crystal  symmetry  functional  remark  energy of mixing ΔE_mix (reference states: NaBiS2 and NaBiO2, both in space group I41/amd) [meV atom⁻¹]
Na2Bi2S3O  Imm2, #44  GGA-PBE  doubtful: the cell and its end members may not have kept one structure  85.53